DFT results

When an O atom (bonded to 1 In, 1 Ga and 2 Zn; to 2 In and 2 Zn without the defect; 1.78 Å from the defect) at an O vacancy holding one H (charge -1; as H on metal; the missing O was bonded to 2 In and 1 Zn; nearest metals In at 2.0 Å, In at 2.1 Å, Zn at 2.4 Å, Ga at 2.8 Å and Ga at 2.9 Å) in am-InGaZnO4 is calculated with HSE06 on r2SCAN geometries (remark: such values missed their lab check; a learned potential made the glass; metals trap two of the electrons, and in HSE06 such forms are almost never as stable as charge +1), the C_Q (e²qQ/h) of ¹⁷O is 2.27 MHz.